Crystal & Symmetry & System & Functional & Remark & Result \\
\hline
baddeleyite-type hafnium oxide & - & Hf-site La complexed with an interstitial H atom, total magnetic moment 1 μB for q = +1 and 0 μB for q = 0, metastable configuration at q = 0 & DFT-r2SCAN & one charge would lose its carrier to a band; the host also self-traps holes; from an extrapolated curve; such barriers missed their lab check, and real ones can be far lower & classical capture barrier from the configuration-coordinate curves (hole capture at charge 0) 0.26 eV; Marcus capture barrier (hole capture at charge 0) 0.28 eV \\
wurtzite GaN & P63mc & interstitial O, net spin 1 μB at charge +1 and 0 μB at charge 0 & DFT-HSE06 & the same atoms are lower as another defect; such barriers missed their lab check, and real ones can be far lower & classical capture barrier from the configuration-coordinate curves (hole capture at charge 0) 0.00 eV; Marcus capture barrier (hole capture at charge 0) 0.00 eV \\
diamond cubic silicon & - & Zn substitutional, total spin moment of 1 μB in the -1 charge state and 0 μB in the -2 charge state & DD-r2SCAN & the carrier changes its orbital on the way; this level is far from its measurements; such barriers missed their lab check, and real ones can be far lower & classical capture barrier from the configuration-coordinate curves (electron capture at charge -1) 0.19 eV; Marcus capture barrier (electron capture at charge -1) 0.31 eV; Marcus capture barrier (hole capture at charge -2) 0.52 eV \\
β-Si3N4 & P63/m & Rh on Si's site, net spin 2 μB at charge -1 and 3 μB at charge -2 & DFT-r2SCAN & such barriers missed their lab check, and real ones can be far lower & classical capture barrier from the configuration-coordinate curves (electron capture at charge -1) 0.58 eV; Marcus capture barrier (electron capture at charge -1) 0.63 eV; Marcus capture barrier (hole capture at charge -2) 1.39 eV \\
4H-silicon carbide & - & Si-site Ag, Si(h) site, total magnetization 2 μ_B (q = +1) and 3 μ_B (q = 0) & HISS & such barriers missed their lab check, and real ones can be far lower & classical capture barrier from the configuration-coordinate curves (hole capture at charge 0) 0.04 eV; Marcus capture barrier (hole capture at charge 0) 0.04 eV \\
alpha-quartz silica & P3₂21 & O-site S complexed with an O monovacancy, total spin moment of 0 μB in the 0 charge state and 1 μB in the -1 charge state & HISS & the same atoms are lower as another defect; such barriers missed their lab check, and real ones can be far lower & classical capture barrier from the configuration-coordinate curves (electron capture at charge 0) 0.22 eV \\
IGZO & P2/m & O-site N, ordered cation arrangement, O site bonded to 2 Ga and 2 Zn at 1.99 Å on average, net magnetization 2 μB (q = +3), 1 μB (q = +2) & DFT-r2SCAN & one charge is never the lowest (negative U); the spin is unsure; such barriers missed their lab check, and real ones can be far lower & classical capture barrier from the configuration-coordinate curves (hole capture at charge +2) 0.25 eV \\